When a H dopant on an O site in non-crystalline hafnium-silicon-oxygen (16.7 at.% Hf, 16.7 at.% Si and 66.7 at.% O) (averaged over sites) is calculated with HSE (remark: this method missed its lab check; a learned potential made the glass; only 2 of 6 sites gave a value), the vertical (Franck–Condon) +1 → 0 transition level above the VBM is 5.72 eV and the vertical charge transition level below the CBM, charge +1 to 0 is 0.23 eV.

When a Ca dopant on a Si site in non-crystalline silicon-oxygen (33.3 at.% Si and 66.7 at.% O) (averaged over sites) is calculated with HSE (remark: this method missed its lab check; a learned potential made the glass; HSE06 spreads holes too much in silica; only 2 of 6 sites gave a value), the vertical (Franck–Condon) 0 → -1 transition level above the VBM is 7.66 eV and the vertical charge transition level below the CBM, charge 0 to -1 is -0.19 eV.